Computed values

PET-OMAD-S (machine-learned potential) run on K4Ag2AsP in Amm2 finished: shear modulus (Hill average) = 12.66 GPa, Young's modulus (Hill average) = 31.86 GPa, highest zone-centre vibration of the computed cell = 292.1 cm⁻¹, Poisson's ratio (Hill average) = 0.258, longitudinal speed of sound in a polycrystal = 3.316 km/s, transverse speed of sound in a polycrystal = 1.893 km/s
r2SCAN meta-GGA run on ordered Ge1.5Si1.5N4 in Pm, O-on-N substitution (site 7 of 8), sublattice concentration 1/16 finished: lattice constant a = 7.821 Å, lattice constant b = 3.025 Å, lattice constant c = 7.864 Å, mean distance from the doped site to its 3 nearest neighbours = 1.850 Å, change in volume per atom = 1.546 %
PET-OMat-S+D3(BJ) (machine-learned potential) run on Na3VO4 in I-42m, (100) surface, 7.5 Å film finished: surface energy = 1.03 J/m2
DFT-LDA run on LuIn3 in Pm-3m (remark: doubtful) finished: mean Fermi velocity = 7.194 10⁵ m/s
GGA-PBE run on InAlO3 in C2/m, (100) face, film thickness 6.3 Å (remark: doubtful: it includes the strain energy of another functional's geometry) finished: surface energy = 0.33 J/m2
GGA-PBEsol run on matlockite-type PbFBr, S-on-Br substitution, sublattice concentration 1/8 finished: lattice constant a = 4.123 Å, lattice constant c = 7.560 Å, mean distance from the doped site to its 13 nearest neighbours = 3.344 Å, change in volume per atom = -0.825 %
r2SCAN meta-GGA run on cubic lithium zinc antimonide finished: shear modulus (Hill average) = 31.36 GPa, Young's modulus (Hill average) = 77.01 GPa, elastic constant C11 = 80.17 GPa, elastic constant C12 = 30.69 GPa, elastic constant C44 = 36.74 GPa, Poisson's ratio (Hill average) = 0.228
GGA-PBEsol run on gold monosulfide, (10-10) film, t ≈ 10 Å, outermost S atoms replaced with Te finished: calculated band gap = 0.00 eV
revPBE run on ordered TaAs1.5P0.5 in Cm, (010) face, film thickness 6.7 Å finished: calculated band gap = 0.00 eV
r2SCAN meta-GGA run on lithium osmate in R-3c, (11-20) face, film thickness 5.1 Å finished: density of states within about 0.2 eV of the Fermi level = 0.578 states/eV per atom
r2SCAN meta-GGA run on H2CdO2, sheet finished: ionization energy = 4.67 eV
GGA-PBE run on LiAg2Ga in Fm-3m, neutral Li-on-Ga antisite, 32-atom simulation cell finished: density of states within about 0.4 eV of the Fermi level = 0.265 states/eV per atom
GGA-PBE run on AgGaO2 in P3m1, (11-20) surface, 9.4 Å film finished: ionization energy = 5.94 eV
r2SCAN meta-GGA run on rock-salt ScN in Fm-3m finished: calculated band gap = 0.34 eV; vs expt.: band gap 0.9 eV
DFT-LDA run on PbGe in F-43m, Al substituting for Pb, 25% Al finished: density of states within about 0.4 eV of the Fermi level = 0.292 states/eV per atom
MACE-MPA-0 (machine-learned potential) run on SnSi3 in P-3m1, Ge substituting for Si (next to 4 Si), 1 in 24 finished: substitution energy = -0.07 eV